{"compound": "MnCo3Al4", "space_group": "P4/mmm", "system": "(110) surface, 10.0 Å film", "method": "PBEsol", "surface formation energy [J m⁻²]": 2.34}
{"compound": "Co4P4Te3Se", "space_group": "No. 7", "method": "SevenNet-0 (machine-learned potential)", "Voigt–Reuss–Hill shear modulus [GPa]": 34.38, "VRH-averaged elastic modulus E [GPa]": 92.86, "highest Gamma-point phonon wavenumber of the calculated cell [1/cm]": 336.0, "energy relative to the composition-weighted average of CoPSe and CoPTe in their Pbca forms [meV atom⁻¹]": 9.558, "ν (Hill average)": 0.350, "vL (polycrystal) [km s⁻¹]": 4.616}
{"compound": "Cd2HgZn3Se6", "space_group": "No. 156", "system": "Sb_Cd center (site 2 of 2), 12.5% Sb", "method": "r²SCAN", "remark": "doubtful: the moment doesn't fit the electron count, so bands are partly filled on this k-mesh", "M_tot per cell [Bohr magnetons]": 0.778, "largest atomic spin magnetic moment [Bohr magnetons]": 0.246}
{"compound": "AgCu2PS4", "space_group": "Pmn21", "system": "Hg substituting for Ag, 1 in 4", "method": "r²SCAN", "length of lattice vector a [Å]": 7.792, "unit-cell parameter b [Å]": 6.223, "length of lattice vector c [Å]": 6.181, "⟨dNN⟩ (dopant site, 4-fold coordination) [Å]": 2.759, "atomic volume change ΔΩ/Ω0 [%]": 1.452}
{"compound": "FrCuO2", "space_group": "No. 63", "system": "(100)-oriented surface, 11.0 Å film", "method": "r²SCAN", "surface formation energy [J m⁻²]": 0.20}
{"compound": "Pd5In2Ge", "space_group": "No. 55", "method": "PBEsol", "V/N [A^3/atom]": 15.8}
{"compound": "Ba2AgCu", "space_group": "No. 160", "method": "PBEsol", "θD^el [K]": 127.7}
{"compound": "MnP-type RhSb", "system": "(001)-oriented surface, 15.8 Å film", "method": "r²SCAN+SOC", "N(E) within ~0.2 eV of EF [states/eV per atom]": 0.392}
{"compound": "4H-stannic sulfide", "system": "Pt_Sn center, 1 in 8", "method": "r²SCAN+rVV10", "remark": "doubtful", "length of lattice vector c [Å]": 11.82}
{"compound": "HfTi4C2N3", "space_group": "No. 12", "system": "(001)-oriented surface, 9.7 Å film", "method": "HSE06", "workfunction [eV]": 3.67}
{"compound": "Ti3NbGe8", "space_group": "C222", "system": "Zr substituting for Ti (site 2 of 2), 1 in 6", "method": "r²SCAN", "length of lattice vector a [Å]": 8.679, "unit-cell parameter b [Å]": 8.843, "length of lattice vector c [Å]": 5.061, "⟨dNN⟩ (dopant site, 10-fold coordination) [Å]": 2.849, "atomic volume change ΔΩ/Ω0 [%]": 1.842}
{"compound": "Ca3Pd7Ag2", "space_group": "No. 12", "system": "Ag_i[0] center, 36-atom cell", "method": "MGGAC", "N(E) within ~0.4 eV of EF [states/eV per atom]": 0.391}
{"compound": "iron diindium tetraselenide", "space_group": "No. 121", "method": "HSE06", "calculated electronic band gap [eV]": 1.40}
{"compound": "VSe", "space_group": "Pnma", "method": "PBEsol", "remark": "doubtful: two programs disagree under PBEsol", "imaginary part of the refractive index at 589 nm": 2.765}
{"compound": "Nb5Au", "space_group": "No. 65", "method": "HSEsol", "N(E) within ~0.4 eV of EF [states/eV per atom]": 0.707}
{"compound": "Cu3NiTe4", "space_group": "P-43m", "system": "I substituting for Te, 1 in 16", "method": "PBEsol", "length of lattice vector a [Å]": 5.648, "⟨dNN⟩ (dopant site, 4-fold coordination) [Å]": 2.616, "atomic volume change ΔΩ/Ω0 [%]": 0.756}
{"compound": "Ag3Cu4", "space_group": "R-3m", "system": "Mg substituting for Ag (next to 12 Ag), 16.7% Mg", "method": "r²SCAN", "length of lattice vector a [Å]": 2.770, "length of lattice vector c [Å]": 44.99, "⟨dNN⟩ (dopant site, 12-fold coordination) [Å]": 2.835, "atomic volume change ΔΩ/Ω0 [%]": 0.677}
{"compound": "ThNiPb", "space_group": "No. 216", "method": "r²SCAN", "me* [m_0]": 0.30}
{"compound": "zeta-Ti4N3", "system": "S_N center (site 2 of 2), 1 in 12", "method": "rev-vdW-DF2", "remark": "doubtful: the average over energy may be far from the value at the Fermi level itself, and can even change the other way", "N(E) within ~0.4 eV of EF [states/eV per atom]": 0.507}
{"compound": "Ga2PAs", "system": "(110) surface slab, about 10 Å thick, with N for the outermost As", "method": "HISS", "remark": "doubtful: the cells may differ in a second way, such as a distortion that only some of them made, so their differences needn't come from the stated change", "valence band maximum below the vacuum level [eV]": 5.12}
{"compound": "Ti4CoIr3Ge4", "space_group": "No. 6", "method": "PET-OMat-S (machine-learned potential)", "V/N [A^3/atom]": 15.1}
{"compound": "Hf2Zr2C", "space_group": "No. 12", "method": "r²SCAN", "V/N [A^3/atom]": 19.2}
{"compound": "bismuth indate", "space_group": "No. 62", "method": "r²SCAN", "formation energy [eV/atom]": -1.53}
{"compound": "Y4AgSeS2", "space_group": "No. 10", "system": "Te_S center (site 2 of 2), 1 in 8", "method": "SevenNet-0 (machine-learned potential)", "substitution energy E_sub [eV]": 1.44}